Computed values

| formula | case | theory | remark | result |
|---|---|---|---|---|
| pristine amorphous InGaZnO$_4$ | reaction NH3 → NH2* + H* (dissociative adsorption), 1.16 nm² supercell | r2SCAN+rVV10 | one patch of a glass that a learned potential made; charges from the smooth valence density | QTAIM charge on the reacting Zn atom at the transition state 1.24 e; QTAIM charge on the reacting O atom at the transition state -1.26 e; QTAIM charge on the reacting N atom at the transition state -1.38 e; QTAIM charge on the reacting H atom at the transition state 0.65 e |
| hydroxylated wz-ZnO(0001) with 5.6 bridging OH per nm² | reaction O-H* + O-Sn(NMe2)3* → (O)2Sn(NMe2)2* + HNMe2 (later ligand exchange; following O-H* + Sn(NMe2)4 → O-Sn(NMe2)3* + HNMe2; the grafted Sn is bonded to one O and one OH of the surface), 1.08 nm² surface cell | r2SCAN+rVV10 | the polar slab has an unscreened field | q$_{Bader}$ of the reacting Zn atom at the TS 1.35 e; q$_{Bader}$ of the reacting O atom at the TS -1.27 e; q$_{Bader}$ of the reacting H atom at the TS 0.55 e; q$_{Bader}$ of the reacting Sn atom at the TS 2.28 e; q$_{Bader}$ of the reacting N atom at the TS -1.21 e |
| ZnF2(110) | ligand transfer F* + AlCl(CH3)2 → Cl* + AlF(CH3)2, which hands Cl to a top Zn atom (originally bonded to 5 F), 1.65 nm² cell | r2SCAN+rVV10 | - | net Bader charge on the reacting Zn atom at the saddle point 1.43 e; net Bader charge on the reacting F atom at the saddle point -0.86 e; net Bader charge on the reacting Al atom at the saddle point 2.50 e; net Bader charge on the reacting Cl atom at the saddle point -0.63 e |